Task: estimate the SevenNet-l3i5 (machine-learned potential) result for Cd2PbS3 (Imm2, No. 44).
Answer: volume 29.2 Å³/atom